Computed values

the reaction AlH2(hfac)* → AlH2* + hfac* on Ru(0001), hfac: hexafluoroacetylacetonate / harmonic transition-state theory on RPBE//rev-vdW-DF2 / log10(k_f/s⁻¹) at 200 °C: 1.0 / log10(k_f/s⁻¹) at 300 °C: 3.1 / log10(k_f/s⁻¹) at 400 °C: 4.6 / lg(k_rev/s⁻¹) at 300 °C, site-normalised, unit coverages: 9.6 / log10 of the reaction probability per incident gas molecule at 300 °C: -4.6